Within optB88-vdW//rev-vdW-DF2, C₆H₆/RuSi(110) (CsCl-type, Ru/Si-terminated) (remark: the same calculation in rev-vdW-DF2 missed its lab check) is found to have an E_ads (negative if bound) of -0.64 eV and a formation energy relative to CH₄(g) and H₂(g) of 5.63 eV.
Cu substituting for Si at the (211) twin boundary in C11b WSi₂ (one solute atom per 0.85 nm²) was studied in r²SCAN (remark: not checked against measurements), where its Rice-Wang change in cleavage work per impurity atom (negative when embrittling), impurity at its minimum-energy site on either cleaved surface equals 0.59 eV, its work of separation with solute minus that without, per area (solute at the most stable site of either fracture surface) equals 0.11 J m-2 and its E_seg^FS (substitutional in bulk WSi₂ → lowest-energy site on either fracture surface, negative = bound) equals -0.18 eV.
A surface N atom (bonded to H and 2 Si, and to Hf of the adsorbate; donating an H bond to N; 0.9 Å below the adsorbate-free surface's top heavy atom) beside reacted HfBr4 (split into Br3Hf (on N) and Br (on Si)) on a-Si₃N₄ with 4.3 NH₂/nm² and 4.3 NH/nm² (coverage 0.86 per nm²) was studied in r²SCAN on r²SCAN+rVV10 geometries (remark: one small patch, and a learned potential made the glass; the surface is metastable, as it has a lower form; other products may be lower), where its ground-state Bader charge of N equals -1.94 e and its QTAIM charge of N in the presence of the core hole, including the hole's charge equals -1.62 e.
(cyclopentadienyl)tris(dimethylamido)hafnium adsorbed on a-SiO₂ with an OH site density of 4.1 sites/nm² (1.45 nm² cell) was studied in transition-state theory on r²SCAN+rVV10 (remark: not checked against measurements; one patch of a glass that a learned potential made; the slab has a lower form), where its Arrhenius activation energy for molecular desorption (250 °C) equals 1.21 eV, its log10 of the desorption prefactor of the molecularly adsorbed species in s⁻¹ at 250 °C equals 20.6, its lg(k_des/s⁻¹), molecular desorption, T = 150 °C equals 6.2, its lg(k_des/s⁻¹), molecular desorption, T = 250 °C equals 9.0, its lg(k_des/s⁻¹), molecular desorption, T = 350 °C equals 10.9 and its lg(k_des/s⁻¹), molecular desorption, T = 450 °C equals 12.2.
a-In-Ga-Zn-O (In:Ga:Zn = 1:3:2) containing an O_i defect (at a site where it rests at charge 0 as a peroxide ion, with O bonded to Ga at 1.87 Å, Zn at 2.05 Å, and O bonded to Zn at 2.07 Å, In at 2.14 Å) was studied in DD-PBE0 (remark: a learned potential made the glass; not checked against measurements, and a related check on crystals missed; one site in one model), where its (0/2-) charge transition level below the CBM equals 1.66 eV and its (0/2-) charge transition level above the VBM equals 2.42 eV.
Within r²SCAN with semicore states, an O atom (bonded to 2 In and 2 Zn at 2.05 to 2.15 Å) in amorphous InGaZnO4 of low density (5.53 g/cm³) (defect-free, quenched sample 5) (remark: such values missed their lab check; a learned potential made the glass) is found to have a nuclear quadrupole coupling constant C_Q of ¹⁷O of 1.93 MHz.
An In atom (bonded to 6 O at 2.05 to 2.41 Å) in amorphous In-Zn-O with In:Zn = 1:1 (defect-free, quenched sample 1) was studied in r²SCAN with semicore states (remark: such values missed their lab check, which had only other elements; a learned potential made the glass), where its nuclear quadrupole interaction constant C_Q(¹¹⁵In) equals 350 MHz.
*NH₂ → *NH + *H over Mo(111) was studied in rev-vdW-DF2 (remark: not checked against measurements), where its reaction energy for separately adsorbed reactants and products equals -0.28 eV.